First-principles data

crystal, space group, theory, volume per atom [Å^3/atom]
Cu2InAlS4, Fmm2, r2SCAN, 20
orthorhombic PtLaGe2, "Cmcm, No. 63", PBEsol, 21